When S substituting for Si at the metastable form of the coincidence interface of tetragonal MoSi2(110) with O-terminated α-quartz SiO2(0001) (one solute atom per 1.59 nm², matched at 9:7 surface cells, rotated by 19°, SiO2 strained by 4.4% and 4%) is calculated with r²SCAN (remark: this method missed its lab check; an idealized interface, with no sites tried inside the SiO2; the partner has distorted; the clean interface may be only metastable; the host has moments that may be an artifact; the conductor would break within itself first; the fracture surfaces are metastable; the bare oxygen-rich face may have a lower form), the Rice-Wang change in work of separation per solute atom, solute on the MoSi₂ fracture surface (negative if embrittling) is -1.31 eV and the change in work of separation per unit area, solute on the MoSi₂ fracture surface is -0.13 J m-2.

When sigma-5 (210)[001] symmetric tilt grain boundary in fcc Cu with Sb impurity (0.86 nm² per solute atom) is calculated with r²SCAN (remark: only its sign was checked against measurements), the ΔW_sep per solute atom (Rice-Wang), solute at the most stable site of either fracture surface, negative for embrittlement is -1.45 eV and the ΔW_sep (solute at its lowest-energy fracture-surface site) is -0.27 J m-2.

We ran RPBE on fcc Rh Σ3(112)[11̄0] symmetrical tilt grain boundary with B solute (0.71 nm² per solute atom) (remark: only its sign in r2SCAN was checked against measurements) and found that its ΔW_sep per solute atom (Rice-Wang), solute at the most stable site of either fracture surface, negative for embrittlement is 0.20 eV.

When interstitial F at the metastable form of the coincidence interface of RuAl(110) with O-terminated α-quartz SiO2(0001) (one solute atom per 1.26 nm², matched at 10:6 surface cells, rotated by 0°, SiO2 strained by 1.1% and -1%) is calculated with RPBE (remark: the same calculation in r2SCAN missed its lab check; an idealized interface, with no sites tried inside the SiO2; the partner has distorted; the clean interface may be only metastable; the host has moments that may be an artifact; the interface was relaxed in a higher electronic state; the conductor would break within itself first; the fracture surfaces are metastable; the bare oxygen-rich face may have a lower form), the Rice-Wang change in work of separation per solute atom, solute on the RuAl fracture surface (negative if embrittling) is -0.82 eV.

When Mo at the coincidence-site interface formed by Ru(0001) and WC-structure TaN(0001) with Ta termination (areal solute density 1/1.01 nm⁻², commensurate 16:13 surface cells, θ = 13.9°, ε(TaN) = 2.2%, 2.2%) is calculated with r²SCAN (remark: this method missed its lab check; an idealized interface, with no sites tried inside the TaN; the host has moments that may be an artifact; the conductor would break within itself first), the solute-induced change in the work of separation per solute atom in the Rice-Wang model, solute on the Ru side after fracture (negative = embrittling) is -0.32 eV and the ΔW_sep per unit area, solute staying with the Ru slab on separation is -0.05 J m-2.

When Ti at the coincidence interface of Cu(111) with N-terminated WC-type TaN(0001) (one solute atom per 0.66 nm², matched at 4:3 surface cells, rotated by 30°, TaN strained by -0.6% and -0.6%) is calculated with r²SCAN (remark: this method missed its lab check; an idealized interface, with no sites tried inside the TaN; the two sides sheared, so it depends on the coverage; the fracture surfaces are metastable), the solute-induced change in the work of separation per solute atom in the Rice-Wang model, solute on the Cu side after fracture (negative = embrittling) is 3.09 eV and the ΔW_sep per unit area, solute staying with the Cu slab on separation is 0.75 J m-2.

When Co at the Mo(110)/β-Si₃N₄(0001) coincidence interface (areal solute density 1/1.05 nm⁻², commensurate 15:2 surface cells, θ = 19.5°, ε(Si₃N₄) = 3.6%, 1.5%) is calculated with GGA-PBEsol (remark: the same calculation in r2SCAN missed its lab check; an idealized interface, with no sites tried inside the Si3N4), the solute-induced change in the work of separation per solute atom in the Rice-Wang model, solute on the Mo side after fracture (negative = embrittling) is 1.02 eV.

When C-for-Si substitution at the Σ11 (113)[11̄0] symmetric tilt grain boundary in cubic fluorite-type CoSi₂ (0.94 nm² per solute atom) is calculated with GGA-PBEsol (remark: not checked against measurements; the fracture surfaces are metastable), the solute-induced change in the work of separation per solute atom in the Rice-Wang model, solute staying where cleavage leaves it (negative = embrittling) is 0.53 eV.

When interstitial B at the coincidence interface of tetragonal WSi₂(110) with Ti-terminated TiN(111) (areal solute density 1/0.71 nm⁻², commensurate 4:9 surface cells, θ = 0.2°, ε(TiN) = 1.2%, 0.4%) is calculated with RPBE (remark: the same calculation in r2SCAN missed its lab check; an idealized interface, with no sites tried inside the TiN; the conductor would break within itself first), the Rice-Wang change in work of separation per solute atom, solute on the TiN fracture surface (negative if embrittling) is 0.17 eV.

When the Cu(111)/bcc Ta(110) CSL heterointerface containing C (solute coverage 1 atom per 0.78 nm², 14:10 coincidence cell, 10.2° rotation, Ta strained 3.1% and -2.7%) is calculated with r²SCAN (remark: this method missed its lab check; an idealized interface, with no sites tried inside the Ta; the conductor would break within itself first), the solute-induced change in the work of separation per solute atom in the Rice-Wang model, solute on the Ta side after fracture (negative = embrittling) is -0.61 eV and the ΔW_sep per unit area, solute staying with the Ta slab on separation is -0.13 J m-2.

We ran r²SCAN on Ti-site Ni at the (011) twin boundary in the C54 phase of TiSi₂ (areal solute density 1/1.13 nm⁻², indices referred to a cell with a < b < c) (remark: not checked against measurements) and found that its ΔW_sep per solute atom (Rice-Wang), solute at the most stable site of either fracture surface, negative for embrittlement is -1.65 eV, its ΔW_sep (solute at its lowest-energy fracture-surface site) is -0.23 J m-2 and its surface segregation energy from a substitutional site in bulk TiSi₂, solute at its most stable site on either fracture surface (negative if bound) is -1.75 eV.

We ran RPBE on Al at the metal/ceramic-type coincidence boundary joining Cu(111) to the Si-terminated (111) face of 3C-SiC (areal solute density 1/0.72 nm⁻², commensurate 13:9 surface cells, θ = 13.9°, ε(SiC) = -1.4%, -1.4%) (remark: the same calculation in r2SCAN missed its lab check; an idealized interface, with no sites tried inside the SiC; the conductor would break within itself first) and found that its solute-induced change in the work of separation per solute atom in the Rice-Wang model, solute on the Cu side after fracture (negative = embrittling) is -0.02 eV.

When F at the Σ19 (116)[1-10] symmetric tilt grain boundary in bcc Mo (one solute atom per 0.61 nm²) is calculated with RPBE (remark: only its sign in r2SCAN was checked against measurements), the ΔW_sep per solute atom (Rice-Wang), solute at the most stable site of either fracture surface, negative for embrittlement is -2.69 eV.

When Co at the Cu(111)/β-Si₃N₄(0001) coincidence interface (areal solute density 1/0.50 nm⁻², commensurate 9:1 surface cells, θ = 0°, ε(Si₃N₄) = -0.3%, -0.3%) is calculated with r²SCAN (remark: this method missed its lab check; an idealized interface, with no sites tried inside the Si3N4; the conductor would break within itself first; the fracture surfaces are metastable; includes a transfer of charge that parted faces wouldn't have), the Rice-Wang change in work of separation per solute atom, solute on the Si₃N₄ fracture surface (negative if embrittling) is -0.01 eV and the change in work of separation per unit area, solute on the Si₃N₄ fracture surface is 0.00 J m-2.

We ran RPBE on thorium at the Σ9 (114)[11̄0] symmetric tilt grain boundary in fcc iridium (1.25 nm² per solute atom) (remark: only its sign in r2SCAN was checked against measurements; the parted cell's thin grains changed as it relaxed) and found that its ΔW_sep per solute atom (Rice-Wang), solute at the most stable site of either fracture surface, negative for embrittlement is -1.28 eV.

When S substituting for Si at the coincidence interface of tetragonal MoSi2(110) with two sheets of graphene (one solute atom per 0.71 nm², matched at 4:13 surface cells, rotated by 13.9°, graphene strained by 2.1% and 1.8%) is calculated with r²SCAN+rVV10 (remark: the same calculation in r2SCAN missed its lab check; an idealized interface, with no sites tried inside the graphene), the Rice-Wang change in work of separation per solute atom, solute on the MoSi₂ fracture surface (negative if embrittling) is -0.69 eV and the change in work of separation per unit area, solute on the MoSi₂ fracture surface is -0.16 J m-2.

When interstitial B at the metastable form of the coincidence interface of Al-terminated θ-CuAl2(001) with N-terminated WC-type TaN(0001) (areal solute density 1/1.08 nm⁻², commensurate 3:15 surface cells, θ = 15°, ε(TaN) = 0.1%, -3.7%) is calculated with RPBE (remark: the same calculation in r2SCAN missed its lab check; an idealized interface, with no sites tried inside the TaN; the clean interface may be only metastable; a lower structure may exist; the fracture surfaces are metastable; the conductor would break within itself first), the Rice-Wang change in work of separation per solute atom, solute on the TaN fracture surface (negative if embrittling) is -2.03 eV.

We ran r²SCAN on Cr at the Σ7 (21-30)[0001] symmetric tilt grain boundary in hcp Ru (one solute atom per 0.61 nm²) (remark: only its sign was checked against measurements; the host has moments that may be an artifact) and found that its ΔW_sep per solute atom (Rice-Wang), solute at the most stable site of either fracture surface, negative for embrittlement is -0.18 eV and its ΔW_sep (solute at its lowest-energy fracture-surface site) is -0.05 J m-2.

We ran r²SCAN on Mg at the coincidence interface of Cu(111) with N-terminated TiN(111) (one solute atom per 0.66 nm², matched at 4:3 surface cells, rotated by 30°, TiN strained by -2.4% and -2.4%) (remark: this method missed its lab check; an idealized interface, with no sites tried inside the TiN; the two sides sheared, so it depends on the coverage) and found that its solute-induced change in the work of separation per solute atom in the Rice-Wang model, solute on the Cu side after fracture (negative = embrittling) is 0.51 eV and its ΔW_sep per unit area, solute staying with the Cu slab on separation is 0.12 J m-2.

We ran GGA-PBEsol on Ag-for-Al substitution at the Σ5 (310)[001] symmetric tilt grain boundary in NiAl of CsCl type (0.78 nm² per solute atom) (remark: not checked against measurements) and found that its solute-induced change in the work of separation per solute atom in the Rice-Wang model, solute staying where cleavage leaves it (negative = embrittling) is 0.20 eV.

We ran GGA-PBEsol on H at the Cu/SiO₂ coincidence phase boundary, (111) plane of Cu against the O-terminated (0001) plane of α-quartz SiO₂ (areal solute density 1/0.66 nm⁻², commensurate 4:1 surface cells, θ = 0°, ε(SiO₂) = 2.8%, 2.8%) (remark: the same calculation in r2SCAN missed its lab check; an idealized interface, with no sites tried inside the SiO2; the conductor would break within itself first; the bare oxygen-rich face may have a lower form) and found that its solute-induced change in the work of separation per solute atom in the Rice-Wang model, solute on the Cu side after fracture (negative = embrittling) is 0.14 eV.

We ran RPBE on Sb substituting for Si at the Σ3 (111)[1-10] symmetric tilt grain boundary in fluorite NiSi2 (one solute atom per 0.88 nm²) (remark: not checked against measurements) and found that its ΔW_sep per solute atom (Rice-Wang), solute at the most stable site of either fracture surface, negative for embrittlement is -0.53 eV.

We ran GGA-PBEsol on Cu at the Mo/SiO₂ coincidence phase boundary, (110) plane of Mo against the O-terminated (0001) plane of α-quartz SiO₂ (areal solute density 1/1.19 nm⁻², commensurate 17:6 surface cells, θ = 4.7°, ε(SiO₂) = -0.9%, -4.3%) (remark: the same calculation in r2SCAN missed its lab check; an idealized interface, with no sites tried inside the SiO2; the partner has distorted; the conductor would break within itself first; the fracture surfaces are metastable; the bare oxygen-rich face may have a lower form) and found that its solute-induced change in the work of separation per solute atom in the Rice-Wang model, solute on the Mo side after fracture (negative = embrittling) is -0.99 eV.

We ran RPBE on F at the coincidence interface of Mo(110) with N-terminated WC-type TaN(0001) (one solute atom per 1.05 nm², matched at 15:14 surface cells, rotated by 0.4°, TaN strained by 1.4% and -0.7%) (remark: the same calculation in r2SCAN missed its lab check; an idealized interface, with no sites tried inside the TaN; the fracture surfaces are metastable) and found that its Rice-Wang change in work of separation per solute atom, solute on the TaN fracture surface (negative if embrittling) is -4.91 eV.

When interstitial N at the coincidence interface of NiAl(110) with Ta-terminated WC-type TaN(0001) (one solute atom per 1.51 nm², matched at 13:20 surface cells, rotated by 16.1°, TaN strained by 1.5% and -0.6%) is calculated with r²SCAN (remark: this method missed its lab check; an idealized interface, with no sites tried inside the TaN; the host has moments that may be an artifact; the conductor would break within itself first), the Rice-Wang change in work of separation per solute atom, solute on the TaN fracture surface (negative if embrittling) is -1.54 eV and the change in work of separation per unit area, solute on the TaN fracture surface is -0.16 J m-2.

When interstitial F at the coincidence interface of Al3Sc(111) with N-terminated TiN(111) (one solute atom per 0.87 nm², matched at 1:4 surface cells, rotated by 0°, TiN strained by -3.4% and -3.4%) is calculated with RPBE (remark: the same calculation in r2SCAN missed its lab check; an idealized interface, with no sites tried inside the TiN; the fracture surfaces are metastable; the conductor would break within itself first), the Rice-Wang change in work of separation per solute atom, solute on the Al₃Sc fracture surface (negative if embrittling) is -1.58 eV.

When Cl-for-Al substitution at the Σ5 (210)[001] symmetric tilt grain boundary in RuAl of CsCl type (1.19 nm² per solute atom) is calculated with r²SCAN (remark: not checked against measurements; the host has moments that may be an artifact), the solute-induced change in the work of separation per solute atom in the Rice-Wang model, solute staying where cleavage leaves it (negative = embrittling) is -2.13 eV, the ΔW_sep per unit area, no solute redistribution after cleavage is -0.29 J m-2 and the ΔE_seg,surf vs substitutional site in bulk RuAl, as-cleaved solute position, negative if bound is -3.27 eV.

We ran RPBE on P substituting for Al at the coincidence interface of NiAl(110) with Si-terminated 3C-SiC(111) (one solute atom per 1.16 nm², matched at 10:14 surface cells, rotated by 10.9°, SiC strained by 1.4% and -0.6%) (remark: the same calculation in r2SCAN missed its lab check; an idealized interface, with no sites tried inside the SiC) and found that its Rice-Wang change in work of separation per solute atom, solute on the NiAl fracture surface (negative if embrittling) is 0.00 eV.

When RhAl (CsCl prototype), Σ3 (111)[11̄0] symmetric tilt grain boundary, Mo on Rh site (0.61 nm² per solute atom) is calculated with RPBE (remark: not checked against measurements; the fracture surfaces are metastable), the ΔW_sep per solute atom (Rice-Wang), solute at the most stable site of either fracture surface, negative for embrittlement is 0.77 eV.

We ran RPBE on N at the coincidence interface of Ru(0001) with TiN(001) (one solute atom per 1.01 nm², matched at 16:11 surface cells, rotated by 4.3°, TiN strained by 3.1% and -0.2%) (remark: the same calculation in r2SCAN missed its lab check; an idealized interface, with no sites tried inside the TiN) and found that its solute-induced change in the work of separation per solute atom in the Rice-Wang model, solute on the Ru side after fracture (negative = embrittling) is -1.87 eV.

When C at the coincidence interface of Rh(111) with N-terminated TiN(111) (one solute atom per 1.00 nm², matched at 16:13 surface cells, rotated by 13.9°, TiN strained by -0.4% and -0.4%) is calculated with r²SCAN (remark: this method missed its lab check; an idealized interface, with no sites tried inside the TiN; the host has moments that may be an artifact), the Rice-Wang change in work of separation per solute atom, solute on the TiN fracture surface (negative if embrittling) is -0.07 eV and the change in work of separation per unit area, solute on the TiN fracture surface is -0.01 J m-2.

We ran GGA-PBEsol on Ti replacing Si at the (114)[11̄0] STGB in C11b WSi₂ (0.82 nm² per solute atom) (remark: not checked against measurements) and found that its solute-induced change in the work of separation per solute atom in the Rice-Wang model, solute staying where cleavage leaves it (negative = embrittling) is 0.00 eV.